First-principles data

With r²SCAN, we obtain for Sr₄SbPBr₂ [I4̄m2] (at a pressure of 4 GPa) (remark: doubtful) a mean electronic relative permittivity of 6.149 and a long-wavelength refractive index (mean over directions) of 2.480.
Calculations on LaAgPt₂Zn₂ [Cccm] with DFT-LDA yield a density of states within about 0.4 eV of the Fermi level of 0.449 states/eV per atom.
Calculations on RbKLi₂Se₂ [P4mm] with r2SCAN+D3(BJ) yield a theoretical band gap of 3.15 eV.
With r²SCAN, we obtain for NbAu3 [P4/nmm] a density of states within about 0.2 eV of the Fermi level of 0.660 states/eV per atom.
With SevenNet-l3i5 (machine-learned potential), we obtain for Ru₄Al₃In₉ [P1] (biaxially strained by -1.2% in the (001) plane) an energy relative to the unstrained cell of 2.265 meV/atom and a mean in-plane stress, positive in tension of -1.428 GPa.
With MACE-MPA-0 (machine-learned potential), we obtain for Ag₂Ni₃Sn₂ [R3̄m] an elastic constant C44 of 20.35 GPa, a Poisson's ratio (Hill average) of 0.364, a longitudinal speed of sound in a polycrystal of 3.870 km/s, a transverse speed of sound in a polycrystal of 1.791 km/s and an elastic Debye temperature of 236.9 K.
With GGA-PBEsol, we obtain for Rb₃BiSe₄ [I4̄3m] a formation energy of -0.73 eV per atom.
With GGA-PBEsol, we obtain for TcPd₂PtO₆ [Cmmm] a lowest optical phonon at the zone centre (negative if imaginary) of 101.7 cm⁻¹.
Calculations on Y₃Cu₂Ag [P4/mmm] (keeping the Y₃Au₂Ag lattice) with GGA-PBEsol yield a resistivity times mean free path, ρλ (along c) of 16.26 10⁻¹⁶ Ω m².
With vdW-DF2, we obtain for Ga5PAsSb3 [R3m] (+1.5% uniaxial strain along [11-20]) a theoretical band gap of 0.00 eV.
Calculations on AlLa₂ [C2/c] with SevenNet-l3i5 (machine-learned potential) (remark: doubtful: it relaxed to a cell whose proportions differ from the given one's by over 8%) yield a lowest optical phonon at the zone centre (negative if imaginary) of 17.72 cm⁻¹.
Calculations on Cd₂Zn₃Te₅ [I4̄m2] with GGA-PBEsol (remark: without LO-TO splitting) yield a highest zone-center phonon of 190 cm⁻¹.
Calculations on MoNb₂TaC₄ [Pmm2] with GGA-PBEsol yield a density of 9.837 g/cm³, a mean distance to the nearest neighbour of 2.199 Å, a lattice constant a of 3.121 Å, a lattice constant b of 4.424 Å, a lattice constant c of 6.245 Å and a mean distance from the Mo site to its 6 nearest neighbours of 2.202 Å.
With BEEF-vdW, we obtain for MnIr₂ [Cmmm] (+3.6% uniaxial strain parallel to [010]) a volume of 14.3 Å³ per atom.
With r²SCAN, we obtain for RbK₂NaBr₄ [P2/m] (biaxially strained by +3% in the (001) plane) a theoretical smallest direct gap of 4.660 eV.
Calculations on Al₃GaO₄ [P1] (-2.4% uniaxial strain parallel to [001]) with evGW@r2SCAN yield a theoretical smallest direct gap of 5.225 eV.
With HLE16, we obtain for NaLiZrSe3 [C2/m] an electron effective mass of 0.99 electron masses.
With AM05, we obtain for BaSr2CaSe4 [P2/m] (-1% uniaxial strain along [100]) a volume of 30.4 Å³ per atom.
Calculations on WH [P6₃/mmc] (biaxially strained by -4.5% in the (0001) plane) with HISS+SOC yield a volume of 8.1 Å³ per atom.
Calculations on HgP₂ [P3̄m1] with HSE yield a theoretical band gap of 0.17 eV.
With r²SCAN, we obtain for GaAlO₃ [Cm] a mean distance from the O site to its first shell of neighbours of 1.844 Å.
Calculations on Pd₅Sn [C2/m] with GGA-PBEsol yield a formation energy of -0.38 eV per atom.
Calculations on Sb₂Al₂PAs₃ [R3m] with r2SCAN+D3(BJ)+SOC (remark: doubtful: it includes the strain energy of another functional's geometry) yield a formation energy of -0.07 eV per atom.
With PBE0-1/3, we obtain for LiThNSe [R-3m] (+2.25% shear strain between [11-20] and [1-100]) (remark: without LO-TO splitting) a highest zone-center phonon of 588 cm⁻¹.